freestanding (111)-oriented monoclinic ZrO2 (P21/c) thin film with a thickness of 5 cation layers, 1×2 cell, bare | r2SCAN+rVV10 (remark: not checked against measurements) | mean bond length in cation layer 1 (counted from the surface, mean of both faces) 2.115 Å | mean bond length in cation layer 2 (counted from the surface, mean of both faces) 2.139 Å | mean bond length in cation layer 3 (counted from the surface, mean of both faces) 2.140 Å
vacuum-separated HfO2 (101) slab containing 4 cation planes and constructed from the non-centrosymmetric orthorhombic structure (space group Pca2_1), polar axis c, 1×2 cell, with 1 × (O²⁻ added on the positive face and O²⁻ taken off on the negative face) per 73 Å² cell | r2SCAN+rVV10 (remark: not checked against measurements; it may have no barrier to the lower form; only metastable) | mean bond length in cation layer 1 (counted from the polarization's positive face) 2.046 Å | mean bond length in cation layer 2 (counted from the polarization's positive face) 2.136 Å | mean bond length in cation layer 3 (counted from the polarization's positive face) 2.129 Å | mean bond length in cation layer 4 (counted from the polarization's positive face) 2.060 Å